Task: estimate the HSE06 on r2SCAN geometries result for an In atom (neighbours O at 2.16, 2.17, 2.18, 2.18 and 2.24 Å; nearest metal Ga at 2.87 Å; 2.14 Å from the defect) at an O vacancy (charge +1; the missing O was bonded to 3 In and 1 Ga; nearest metals In at 1.5 Å, In at 2.1 Å, In at 2.4 Å, Ga at 2.8 Å and In at 3.6 Å) in amorphous InGaZnO4 (cooled at 270 K/ps) (remark: a learned potential made the glass; this form is never the stable one in HSE06).
Answer: s-channel spin population in the atom's projector augmented-wave sphere 0.075 electrons, p-electron spin moment of the atom within its PAW sphere 0.054 electrons and net spin of d character in the atom's projector augmented-wave sphere 0.009 electrons

Task: estimate the TASK result for interstitial H near the amorphous-SiO2-on-amorphous-InGaZnO4 interface (model 2) (0.4 Å deep in the amorphous SiO2 measured from interface #2, number of bonds: 1 to O for charge +1 e, 1 to Zn for charge -1 e) (remark: one site in one model; a metastable level in HSE06; the H stays a proton, with its electrons on the stack's own atoms; its depth differs with its charge; the same calculation in HSE06 missed its lab check).
Answer: E(0/-1) − E_V, with E_V of amorphous InGaZnO4 1.19 eV

Task: estimate the r2SCAN+rVV10 result for the reaction GeCl2(g) → GeCl2* (addition to dangling bonds; the Ge atom bridges the two sites) at neighbouring atoms of two dimers in one row (bare Si and bare Si) on clean Si(001)-(2×1) surface (2.36 nm² supercell) (remark: a state with two lone dangling bonds may have a lower, spin-polarized form).
Answer: R_Ge–Si (product, shorter of two bonds formed) 2.47 Å and larger of the two new germanium–silicon bond lengths in the product structure 2.50 Å

Task: estimate the DFT-r2SCAN result for substitutional Hg on the Al site (Hg_Al) in wurtzite aluminum nitride (P6_3mc) (spin magnetic moments of 2 and 1 μB in charge states +1 and 0, respectively) (remark: such values missed their lab check).
Answer: relaxation energy in charge state +1, from the equilibrium geometry of charge state 0 0.41 eV, Huang–Rhys factor for lattice relaxation after the charge-state change 0 → +1, evaluated in charge state +1 10, effective harmonic phonon energy of the q = +1 potential energy curve in the +1/0 configuration coordinate diagram 25 meV, relaxation energy in charge state 0, from the equilibrium geometry of charge state +1 0.46 eV, Huang–Rhys factor for lattice relaxation after the charge-state change +1 → 0, evaluated in charge state 0 11 and effective harmonic phonon energy of the q = 0 potential energy curve in the +1/0 configuration coordinate diagram 29 meV

Q: What does LAK on r2SCAN geometries give for an O vacancy holding one H (charge 0; as H on metal; the missing O was bonded to 2 In and 2 Zn; nearest metals In at 2.0 Å, Zn at 2.0 Å, In at 2.2 Å, Zn at 2.7 Å and Ga at 3.6 Å) in amorphous indium gallium zinc oxide with an atomic ratio of In:Ga:Zn = 5:1:6 (remark: not checked against measurements; a learned potential made the glass; this form is never the stable one in HSE06)?
A: The rms EPR linewidth ΔB_rms (whole pattern, In, Ga and H hyperfine structure) is 504.7 mT, the standard deviation of the full EPR spectrum due to In, Ga and H hyperfine splittings excluding the largest-contributing nucleus is 14.9 mT and the effective fraction of the ~160-atom cell over which the spin is delocalised (participation ratio) is 0.030.

Q: What does r2SCAN+rVV10 give for a C atom (in C4H12N, which has no bond to the surface; bonded to 2 H, N and C; one of 2 alike) of reacted HNEt2 (turned into C4H12N (with H from the slab, with no bond to the surface)) on α-cristobalite SiO2(101) with 4.9 Q³ silanols/nm² (at a coverage of 0.61/nm²) (remark: other products may be lower)?
A: The d_C-H is 1.09 Å, the d_C-N is 1.49 Å, the C–C bond length is 1.51 Å and the height along the surface normal, measured from the adsorbate-free slab's topmost heavy atom is 1.1 Å.

Task: estimate the PBE0-D3(BJ) result for the gas-phase reaction RhCl3 → RhCl2 + Cl (remark: not checked against measurements; a ground state's spin is unsure).
Answer: enthalpy change for the reaction at 298 K 199.5 kJ mol⁻¹ and reaction entropy ΔS at T = 298 K and p = 1 bar 121 J/(mol K)

Q: What does scalar-relativistic LDA give for an isolated system of one neutral beryllium atom and one neutral tantalum atom (lowest state found, E(AB) − E(A) − E(B)) (remark: not checked against measurements)?
A: The interaction energy at a separation of 0.45 Å is 637.9 eV, the interaction energy at a separation of 0.5 Å is 464.5 eV and the interaction energy at a separation of 0.6 Å is 260.8 eV.